Crystal; Space group; System; Functional; Remark; Energy of substitution [eV]
Ag3NO3Se; R3c; point defect Pt(Ag), on 1 of 12 sublattice sites; HSE; -; 1.61
Sn2Ge7Si3; Cm; point defect Bi(Sn) (next to 3 Ge and 1 Si), on 1 of 6 sublattice sites; GGA-PBEsol; doubtful; 0.84
Ag5Cu4; R3; point defect Li(Ag) (site 1 of 3), on 1 of 20 sublattice sites; SevenNet-l3i5 (machine-learned potential); -; -0.55
LaAuCu4; F-43m; point defect Ag(Au), on 1 of 4 sublattice sites; HSE; -; 0.67
LaAuGa2Al4; P4/mmm; point defect Cd(Ga), on 1 of 8 sublattice sites; HSE; -; 0.60
Hf4ZrC4N; R3m; Ti substituting for Zr, 1 in 4; BEEF-vdW; doubtful: it includes the strain energy of another functional's geometry; 0.50
Zr5Sn3C; P6_3/mcm; point defect Pb(Sn), on 1 of 12 sublattice sites; vdW-DF3-opt2; doubtful: it includes the strain energy of another functional's geometry; 0.71
Mg2PdBi; P4/mmm; point defect Li(Mg), on 1 of 16 sublattice sites; r²SCAN; -; -0.06
Ti2Si2MoC5; R3m; point defect Ga(Si) (site 2 of 2), on 1 of 8 sublattice sites; r²SCAN+D3(BJ)-ATM; -; 1.17
AuSnSb; F-43m; point defect Bi(Sb), on 1 of 8 sublattice sites; HSE; doubtful: it includes the strain energy of another functional's geometry; -0.05
Cu2CrSe4; P-42m; vanadium atom occupying a chromium lattice site, on 1 of 4 sublattice sites; r²SCAN+rVV10; -; -1.42
Fe2TlS2; I4/mmm; point defect Ni(Fe), on 1 of 10 sublattice sites; DFT-LDA; doubtful: it includes the strain energy of another functional's geometry; 0.77
CdZn2Se2Te; Cm; Cl substituting for Se (next to 4 Zn), 1 in 12; r²SCAN+D4; doubtful; 1.28
Ba2SrIn2As4; P-1; point defect Ge(As) (3-fold site), on 1 of 16 sublattice sites; PBEsol+D3(BJ); doubtful: it includes the strain energy of another functional's geometry; 0.78
CaCuAl; P31m; point defect Ga(Al), on 1 of 9 sublattice sites; WC; doubtful: it includes the strain energy of another functional's geometry; -0.19
YRh3B2; P6/mmm; point defect S(B), on 1 of 12 sublattice sites; r²SCAN-L; doubtful: it includes the strain energy of another functional's geometry; 0.01
anti-CdI2-type Ta2C; -; point defect Co(Ta), on 1 of 18 sublattice sites; HSE; doubtful: it includes the strain energy of another functional's geometry; 3.53
Nb2MnSi2; P4/mbm; point defect Sb(Si), on 1 of 12 sublattice sites; GGA-PBEsol; not the ground state; 2.39
C15 NbCr2; Fd-3m; point defect Pb(Nb), on 1 of 8 sublattice sites; GGA-PBEsol; -; 1.48
Sr3B2O6; R-3c; point defect Ga(B), on 1 of 8 sublattice sites; r²SCAN+D3(BJ)-ATM; -; 3.28
tetragonal Gd2Mo3O12; -; point defect N(O) (site 3 of 4), on 1 of 24 sublattice sites; GGA-PBEsol; -; 5.13
Ga5AlAs3Sb3; Cm; point defect Te(As) (site 3 of 3), on 1 of 9 sublattice sites; HSE; doubtful: it includes the strain energy of another functional's geometry; 1.06
cubic SrTiO3; Pm-3m; Cu substituting for Ti, 1 in 7; r²SCAN; -; 10.21
Sr2Pt3Ga4Sn; P-4m2; Ca substituting for Sr, 1 in 8; r²SCAN+SOC; doubtful: it includes the strain energy of another functional's geometry; 0.07
InAl3N4; P2_1; point defect C(N) (site 1 of 4), on 1 of 16 sublattice sites; r²SCAN+D3(BJ); doubtful: it includes the strain energy of another functional's geometry; 4.74
Ag2ZnSiO4; Pc; point defect Rh(Zn), on 1 of 4 sublattice sites; HSE; -; 3.36
In7AlAs8; I-4m2; Zn substituting for In (site 2 of 2), 1 in 14; PET-OMAD-S+D3(BJ) (machine-learned potential); -; 0.33
Ti3Pt; Pm-3n; Lu substituting for Pt, 1 in 8; GGA-PBEsol; -; 4.31
tetragonal SnO; -; point defect C(O), on 1 of 16 sublattice sites; DFT-LDA; -; 6.53
Ba2ScBiO6; Fm-3m; point defect Sb(Bi), on 1 of 4 sublattice sites; GGA-PBEsol; -; -2.49
Ga3AlAs4; P-4m2; Ge substituting for As (next to 2 Al and 2 Ga), 1 in 16; HSE; doubtful: it includes the strain energy of another functional's geometry; 2.00
TaSnSSe3; P3m1; point defect Bi(S), on 1 of 4 sublattice sites; PET-OMAD-S (machine-learned potential); doubtful: it includes the strain energy of another functional's geometry; 2.18